Ta2VO6 in #12, (010) facet, 5.6 Å thick layer / DFT-r2SCAN / EA 2.46 eV
MgV2O2F8, neutral fluorine vacancy (site 2 of 3) in a sheet, simulation box of 26 atoms / SOGGA / EA 6.16 eV